DFT results

Crystal, Symmetry, System, Functional, Remark, Result
CaMo5O8, P21/c, (011) surface, the study of adsorption in HSE06 (starting from r2SCAN's structures), -, hybrid-DFT (HSE06) adsorption energy for *H -0.65 eV
Sc5AsSe4, I4/m, -, r2SCAN+rVV10, -, density 5.06 g cm⁻³; energy above the lowest-energy combination of other phases 13 meV atom⁻¹; cohesive energy per atom 5.32 eV atom⁻¹; D(EF) 0.58 per eV per atom
ScAsO3, R3m, -, "G₀W₀@r2SCAN, before the exciton", -, theoretical G₀W₀ quasiparticle gap (excitonic effects neglected) 6.41 eV
TiW7(310), Im-3m, -, r²SCAN, -, specific surface energy 3.87 J/m²
Nd2Tc2O7, Fd-3m, -, r²SCAN, -, B0 197 GPa
Ni5Ge3, C2/c, "(101) surface, no spin", r²SCAN, -, specific surface energy 1.46 J/m²
CrZrTe4, P2/m, -, r2SCAN+rVV10, the magnetic order is undecided, largest atomic magnetic moment 3.03 Bohr magnetons; spontaneous magnetization 0.18 T; spin polarization ratio at the Fermi energy (absolute value) 39 %; E(lowest non-FM order) − E(FM) 3 meV per magnetic atom
ZrMo2O8, C2/m, -, HSE, -, theoretical direct gap Eg^dir 4.37 eV; theoretical energy gap including spin-orbit interaction 4.21 eV
Ba3SiS5, Pnma, substitutional indium on the silicon site (In_Si), "the study of a defect (r2SCAN+rVV10, against HSE06's band edges, with one trapped carrier's self-interaction removed)", -, E_f(defect) at EF = (EV + EC)/2 for the most favorable chemical potentials -0.04 eV
CaZn3O4, Cm, -, B3LYP, -, theoretical band gap Eg 3.26 eV
rock-salt InAs, Fm-3m, arsenic self-interstitial (As_i), r²SCAN, -, ΔV on adding one As atom 38.6 Å³; change in total cell magnetisation on addition of one arsenic atom 0.00 Bohr magnetons
Ba5GaI4, I4/m, -, r2SCAN+rVV10, -, magnetization M 0.00 μ_B/atom
Ba2CaOsO6, Fm-3m, -, r²SCAN, -, shear modulus of elasticity 62 GPa; Young's modulus 159 GPa
Cd2Ta2O7, Fd-3m, V on Cd's site, the study of a defect in HSE06 (with r2SCAN's lattice and size correction), -, HSE06 depth of the defect's deepest level from the nearer band edge 1.81 eV
GdYCu4, Imm2, -, r²SCAN, -, largest atomic magnetic moment 7.12 Bohr magnetons; spontaneous magnetization 0.00 T; spin polarization ratio at the Fermi energy (absolute value) 0.00 %; E(lowest non-FM order) − E(FM) -4 meV per magnetic atom
Sc2MgHg(100), Fm-3m, -, r²SCAN, -, specific surface energy 1.25 J/m²
spinel CdAl2Se4, -, -, r2SCAN+rVV10, -, magnetization M 0.00 μ_B/atom
Mg3Pt3Zn2, Immm, -, r²SCAN, -, density 10.78 g cm⁻³; energy above the lowest-energy combination of other phases 18 meV atom⁻¹; cohesive energy per atom 3.86 eV atom⁻¹; D(EF) 0.25 per eV per atom
TaNb4C4, I4/m, dilute P solute, r²SCAN, -, C-site substitutional solution enthalpy of P 0.78 eV; E_sol(P_C) at the solubility limit 2.42 eV; relaxation volume of P on the C site 9.7 Å³
NaV3O7, Pmmn, -, r²SCAN, the magnetic order is undecided, magnetization M 0.18 μ_B/atom
ScAuAl2(041), Cmcm, -, r2SCAN+rVV10, -, specific surface energy 1.62 J/m²
CaTi2O5, Pmmn, -, r²SCAN, -, formation energy per atom -3.40 eV atom⁻¹
Ni4PdPt3, P4/mmm, -, r²SCAN, -, largest atomic magnetic moment 0.96 Bohr magnetons; spontaneous magnetization 0.56 T; spin polarization ratio at the Fermi energy (absolute value) 68 %; E(lowest non-FM order) − E(FM) 40 meV per magnetic atom
Ca4DyO(BO3)3, Cm, -, G₀W₀@r2SCAN, 4f levels left out, theoretical electronic energy gap Eg in the G0W0 approximation 7.43 eV